Simulation summary

- the aqueous cleavage of the Si-O bond of Si(OH)3-OSiH3 (a cluster model of SiO2) by OH⁻, 2 further explicit waters, etchant at 1 mol/L, associative path: DLPNO-CCSD(T)/CBS//B3LYP-D4 plus ωB97M-V/SMD solvation (remark: this method missed its lab check) Gibbs free energy barrier at 25 °C (largest rise from the reactants or any preceding minimum) 52.9 kJ/mol, log10 of the Eyring rate constant per bond (s⁻¹) at 25 °C and 1 M etchant 3.5
- a-InGaZnO (In:Ga:Zn = 1:1:2), Ga atom (bonded to 4 O at 1.80 to 1.88 Å), pristine structure from quench run 4: HSE06 on r²SCAN geometries (remark: such values missed their lab check; a learned potential made the glass) ⁷¹Ga quadrupole coupling C_Q (eQV_zz/h) -14.5 MHz
- a-InGaZnO4 cooled at a rate of 3 × 10¹² K/s, O atom (bonded to 1 In, 1 Ga and 2 Zn; 2.81 Å from the defect) at interstitial H (charge +1; as a hydroxyl; nearest metals Zn at 2.5 Å, Zn at 2.6 Å, In at 2.7 Å, Zn at 2.9 Å and Zn at 3.0 Å): HSE06 on r²SCAN geometries (remark: such values missed their lab check; a learned potential made the glass) oxygen-17 quadrupolar coupling C_Q -2.21 MHz
- Pca2₁ Hf0.5Zr0.5O2, (101)-oriented film, ε = 0% (biaxial), one Hf16Zr16O64 special quasirandom structure, monodomain, x1 along the long cell axis, x3 along P referenced to fluorite: GGA-PBEsol (remark: not checked against measurements) stiffness tensor element c44 87 GPa, stiffness tensor element c55 89 GPa, stiffness tensor element c66 128 GPa